Calculated properties

With r2SCAN+rVV10 + harmonic transition-state theory on rescaled rev-vdW-DF2 geometries and vibrations, we obtain for migration of the S atom deeper into Ru at its (101̄1) surface (1.5 S atoms/nm² coverage, out of the favoured surface site into the favoured site 2.15 to 4.3 Å below the surface) (remark: not checked against measurements; the saddle leads to a state with a displaced host atom) a log10 of the rate constant in s⁻¹ (200 °C) of -54.4, a log10 of the rate constant in s⁻¹ (300 °C) of -42.7 and a log10 of the rate constant in s⁻¹ (400 °C) of -34.5. With RPBE + harmonic transition-state theory on rescaled rev-vdW-DF2 geometries and vibrations, we obtain for N outdiffusion at Mo(321) (stepped surface) (nitrogen overlayer of 10.8 atoms/nm² (6 per cell), most loosely bound atom migrating from its most stable interstitial site in the top 2.15 Å to its most stable adsorption site, others left adsorbed) (remark: not checked against measurements; metastable, as a structure with another adatom moved lies lower; a whole plane shifted sideways, so it may depend on the slab's size) a log10 of the rate constant in s⁻¹ (200 °C) of -0.1, a log10 of the rate constant in s⁻¹ (300 °C) of 2.2 and a log10 of the rate constant in s⁻¹ (400 °C) of 3.9.